{"formula": "VSn2O6", "sg": "No. 12", "xc": "LDA+U", "net magnetic moment [μB/atom]": 0.11}
{"formula": "Ru2Co3Ni2", "sg": "No. 160", "xc": "BEEF-vdW", "net magnetic moment [μB/atom]": 0.82}
{"formula": "MnPdNiGa (1 0 0) surface", "sg": "No. 119", "case": "9.5 Å film", "xc": "HSE06 hybrid DFT", "net magnetic moment [μB/atom]": 1.26}
{"formula": "Fe3W", "sg": "Pm-3m", "xc": "HSE06 hybrid DFT", "net magnetic moment [μB/atom]": 0.99}
{"formula": "Mn3Fe6Co2Ni4", "sg": "No. 2", "xc": "r2SCAN meta-GGA", "net magnetic moment [μB/atom]": 2.23}
{"formula": "CoPdNi2", "sg": "P4/mmm", "case": "(110) surface, 7.3 Å film", "xc": "HSE06 hybrid DFT", "remark": "doubtful: the run may have ended in a false, metastable or unconverged electronic or spin state", "net magnetic moment [μB/atom]": 1.04}
{"formula": "FeCoPt (1 0 0) surface", "sg": "No. 44", "case": "5.3 Å film", "xc": "r2SCAN meta-GGA", "net magnetic moment [μB/atom]": 1.82}
{"formula": "Co2Pt3NiCu2", "sg": "No. 2", "xc": "HSE06 hybrid DFT", "net magnetic moment [μB/atom]": 0.70}
{"formula": "Fe6PdNi5", "sg": "No. 65", "xc": "HSE12s", "remark": "doubtful: the cells may be in different spin or electronic states, so their differences needn't come from the stated change", "net magnetic moment [μB/atom]": 1.93}
{"formula": "WCo4Al (10-10) surface", "sg": "No. 164", "case": "4.0 Å film", "xc": "r2SCAN+rVV10", "net magnetic moment [μB/atom]": 1.23}
{"formula": "CaCuCl4", "sg": "No. 140", "xc": "GGA-PBEsol", "net magnetic moment [μB/atom]": 0.14}
{"formula": "Ni6Co5Pt", "sg": "No. 6", "xc": "GGA-PBEsol", "net magnetic moment [μB/atom]": 1.04}
{"formula": "PtPdNi2", "sg": "No. 166", "xc": "r2SCAN meta-GGA", "net magnetic moment [μB/atom]": 0.49}
{"formula": "Fe6Co2N", "case": "slab cut parallel to the (101) plane, about 8 Å thick (on the ordered crystal's own axes), with Ni for the outermost Co", "xc": "HSE06 hybrid DFT", "net magnetic moment [μB/atom]": 2.32}
{"formula": "CrCo4 (0 0 1) surface", "sg": "No. 87", "case": "6.9 Å film", "xc": "GGA-PBEsol", "remark": "doubtful", "net magnetic moment [μB/atom]": 0.68}
{"formula": "Zn2Cr3AlSe8", "sg": "No. 166", "xc": "HSE06 hybrid DFT", "net magnetic moment [μB/atom]": 0.64}